Computed values

Zr<sub>6</sub>Ta<sub>2</sub>WTc<sub>7</sub>C<sub>8</sub> (Pmm2, #25) by r²SCAN → V/N 13.2 Å3/atom
Ga<sub>2</sub>TaO<sub>3</sub> (P2<sub>1</sub>/c, #14) by r²SCAN → V/N 13.8 Å3/atom
Mn<sub>3</sub>MoO<sub>6</sub> (R3, #146) by HSE → V/N 11.4 Å3/atom
Al<sub>2</sub>Te<sub>3</sub> (Cc, #9), ISPIN = 1 by r2SCAN+rVV10 → V/N 31.9 Å3/atom
Cr<sub>2</sub>Mo<sub>2</sub>Te<sub>5</sub> (P-1, #2) by r2SCAN+rVV10 → V/N 24.6 Å3/atom
ZnBe<sub>2</sub>Se<sub>3</sub> (Pna2<sub>1</sub>, #33) by r2SCAN+rVV10 → V/N 18.7 Å3/atom
Cu<sub>2</sub>TiSeO<sub>6</sub> (P6<sub>3</sub>22, #182) by r2SCAN+rVV10 → V/N 11.0 Å3/atom
BaAl<sub>2</sub>O<sub>3</sub>(TeO<sub>3</sub>) (Pmn2<sub>1</sub>, #31) by r²SCAN → V/N 20.9 Å3/atom
CeHSe (I4<sub>1</sub>md, #109) by r²SCAN → V/N 19.2 Å3/atom
IrZn2Sb (P42nm) by r2SCAN+rVV10 → V/N 19.3 Å3/atom
Mn<sub>2</sub>FeIr (P3<sub>1</sub>21, #152) by r²SCAN → V/N 13.4 Å3/atom
V<sub>5</sub>WO<sub>15</sub> (Cm, #8) by SCAN → V/N 12.7 Å3/atom
CuCoO(AsO<sub>4</sub>) (P-1, #2) by r2SCAN+U+rVV10 → V/N 10.5 Å3/atom
Ta<sub>2</sub>MoC<sub>2</sub> (P6<sub>3</sub>/mmc, #194) by r²SCAN → V/N 12.3 Å3/atom
Mn<sub>10</sub>C<sub>2</sub>N<sub>3</sub> (I4<sub>1</sub>md, #109) by r2SCAN+rVV10 → V/N 10.9 Å3/atom
C15 HfFe<sub>2</sub> (Fd-3m, #227) by r²SCAN → V/N 14.5 Å3/atom
Fe<sub>2</sub>Au<sub>5</sub>As<sub>3</sub> (Fmmm, #69) by r2SCAN+rVV10 → V/N 17.8 Å3/atom
Cr<sub>6</sub>Ru (I4/mmm, #139) by r²SCAN → V/N 12.9 Å3/atom
GaO (Pbca, #61), ISPIN = 1 by r²SCAN → V/N 14.3 Å3/atom
Sr<sub>2</sub>Cu<sub>2</sub>IrO<sub>5</sub> (C2/m, #12) by r²SCAN → V/N 12.9 Å3/atom
Fe<sub>3</sub>InO<sub>6</sub> (Pc, #7) by r²SCAN → V/N 10.7 Å3/atom
NdFeC<sub>2</sub> (Cc, #9) by r²SCAN → V/N 13.3 Å3/atom
Hf2VAu (P4/nmm) by r²SCAN → V/N 18.7 Å3/atom
Ca<sub>3</sub>V<sub>2</sub>O<sub>7</sub> (Cmc2<sub>1</sub>, #36) by r2SCAN+U → V/N 11.6 Å3/atom